O vacancy with added NH near the interface of Si4O5N2 on Si(001), 0.3 Å into the amorphous Si4O5N2 from interface 1
functional: r2SCAN
remark: one site in one model; not checked against measurements
NH-radical binding energy (bound if >0), q = 0 before and after binding: 5.65 eV
binding energy (positive if bound) relative to a free NH radical (Fermi level at the VBM of Si): 5.65 eV
binding energy (positive if bound) relative to a free NH radical (Fermi level at mid-gap of Si): 5.65 eV
binding energy (positive if bound) relative to a free NH radical (Fermi level at the CBM of Si): 5.65 eV

clean Ta-terminated θ-TaN(0001) surface with an adsorbed Cu_4 cluster, lowest form found, unreacted with the surface
functional: r2SCAN+rVV10
remark: this method missed its lab check; the program warned about an electronic state; the slab's magnetism may be an artefact
binding energy per atom relative to isolated adatoms (positive = bound): 0.15 eV
reaction energy for cluster(N) → cluster(N−1) + isolated adatom, all adsorbed: 0.26 eV
E$_{form}$ per atom (vs. bulk metal): -0.19 eV
binding energy per atom relative to free atoms (positive = bound): 4.33 eV
energy to split into supported clusters of 2 and 2 atoms: 0.43 eV

free-standing (112) slab of tetragonal (P42/nmc) Hf$_{0.5}$Zr$_{0.5}$O$_2$ with 8 cation layers, indexed on a 3.6 × 3.6 × 5.2 Å cell, Hf and Zr in alternate planes, with 1 × (O replaced by NH) on each face per 37 Å² cell
functional: r2SCAN+rVV10
remark: not checked against measurements; it may have no barrier to the lower form; sensitive to the arrangement of H; only metastable
interlayer spacing between cation layers 7 and 8 (numbered from the surface with the higher vacuum level): 1.542 Å

bare NiAl(110) surface, surface Ni atom (bonded to H, 6 Al and 4 Ni, and to 2 B of the adsorbate; level with the adsorbate-free surface's top heavy atom) beside reacted B2H6 (split into B2H5 (on Al and Ni) and H (on Ni)), coverage 1.08 per nm²
functional: r2SCAN ΔSCF on r2SCAN+rVV10 geometries
remark: its lab check passed, but had no case like this; other products may be lower
binding energy of the Ni 2p3/2 photoemission line (zero at the Fermi level, calibrated using one measured line): 853.28 eV
binding energy offset of the nickel 2p3/2 photoemission peak from the substrate's own peak: 0.41 eV
Ni 2p3/2 BE shift from the substrate line (initial-state part only): 0.47 eV
core-hole screening contribution to the Ni 2p3/2 BE shift relative to the substrate signal: -0.06 eV

non-crystalline In–Ga–Zn oxide with [In]:[Ga]:[Zn] = 2:1:1, O atom (bonded to 3 In at 2.02 to 2.11 Å), defect-free, quenched sample 7
functional: r2SCAN with semicore states
remark: such values missed their lab check; a learned potential made the glass
oxygen-17 quadrupolar coupling C_Q: 4.99 MHz

OH-terminated amorphous Al$_2$O$_3$ (7.2 OH nm⁻²), reaction O-[C3H9Si]* + MoO2Br2 → O-MoO2Br* + [C3H9Si]Br at a full inhibitor layer of (dimethylamino)trimethylsilane (bound by SiMe3(NMe2) + H* → SiC3H9* + C2H7N; 2.7 per nm²), less one molecule per cell,, 1.11 nm² cell, gas at 10 Pa
functional: transition-state theory on rev-vdW-DF2//r2SCAN+rVV10
remark: not checked against measurements; one patch of a glass that a learned potential made; the slab has a lower form; with estimated vibrations
log10(k/s⁻¹) from the adsorbed state at 400 °C: 1.2

AlN(10-10), with one F on each top Al and one H on each top N, after adsorbing 4.3 HF per nm², removal of one surface atom as AlF3(g), 0.93 nm² cell
functional: RPBE//r2SCAN+rVV10
remark: not checked against measurements; a rebuilt layer, which a real surface needn't reach; an upper bound
removal energy at the easiest site found, with any ligands taken from the surface: 1.49 eV

gas-phase dissociative ionization e⁻ + Fe(chd)(CO)2 → Fe(CO)2 + chd⁺ + 2 e⁻, chd: 1,3-cyclohexadiene
functional: r2SCAN-D4//ωB97X-D3(BJ)
remark: not checked against measurements; a ground state's spin is unsure
0 K thermochemical limit for the reaction: 10.43 eV

4H-SiC (space group P63mc), interstitial Ta, in its lowest form at each charge
functional: HSE06
remark: not checked against measurements
trap level E$_t$ − E$_v$ (2+/3+): 1.08 eV
dε(+3/+2)/dP, referenced to the VBM: -1 meV/GPa
pressure dependence of the (+3/+2) level depth below E$_C$, d(E$_C$ − E$_T$)/dP: 3 meV/GPa

gas-phase protolysis Ru(dmpd)2 + HCOOH → Ru(HCOO)(dmpd) + Hdmpd, Hdmpd: 2,4-dimethyl-1,3-pentadiene, dmpd: 2,4-dimethylpentadienyl
functional: ωB97X-D3(BJ)
reaction entropy ΔS$_r$ (298 K, 1 bar): 69.9 J/(mol K)
zero-point energy correction to the reaction enthalpy: -6.4 kJ/mol

gaseous RhCp2, name: bis(cyclopentadienyl)rhodium
functional: ωB97X-D3(BJ)
shortest central atom–ligand distance d(Rh–C): 2.210 Å
maximum Rh–C distance (central atom to ligand): 2.290 Å
∠(Cp_cent–Rh–Cp_cent): 180 degrees

InGaZnO4 (space group P2/m), Cr on Ga's site, Ga and Zn ordered in rows, charge +2, spin 1/2, about Cs symmetry, nucleus: Ga with 5 O at 1.86 to 2.10 Å, 3.33 Å from the atom with the most spin, mean of 2 alike
functional: PBEsol on HSE06 geometries
nuclear quadrupole coupling constant (NQCC) of gallium-69: 24.9 MHz
net spin within the atom's Voronoi cell: 0.000 electrons